{"formula": "In2GaAlN4", "sg": "R3m, No. 160", "xc": "HSE06", "volume [Å³ per atom]": 13.1}
{"formula": "Ag2Li2ZrO4", "sg": "C2/m, No. 12", "xc": "RPA@r²SCAN", "formation energy [eV per atom]": -1.88}